First-principles data

mBEEF run on AlGa7Se6S2 (P3m1), neutral selenium vacancy defect (site 6 of 6), 48-atom host supercell, chemical potentials taken from the elemental phases (remark: doubtful: it includes the strain energy of another functional's geometry) finished: defect formation enthalpy ΔHf = 2.9 eV
r²SCAN run on ScSe2, (001) thin film, ~10 Å thick finished: calculated VBM–CBM gap = 1.3 eV